DFT results

- Rh6IrPt (P4/mmm), 1 + 1 superlattice: PET-MAD-S 1.6 (machine-learned potential) volume per atom 14.0 Å³/atom
- Pt2Ni2Ti (P2/m), (1,1) superlattice: r2SCAN volume per atom 13.6 Å³/atom
- Al2ZnCoSc4 (R-3m): PBEsol net spin moment 0.06 μB/atom
- Mn2NbHf (P4/mmm): PET-OMat-S (machine-learned potential) Voigt–Reuss–Hill shear modulus 65.97 GPa, Hill-averaged Young's modulus 175.3 GPa, elastic stiffness coefficient c11 318.3 GPa, elastic stiffness coefficient c12 96.81 GPa, elastic stiffness coefficient c13 96.92 GPa, elastic stiffness coefficient c33 315.1 GPa